RuCu3Al3 (R3m, #160) | r²SCAN | mean atomic volume: 13 Å³/atom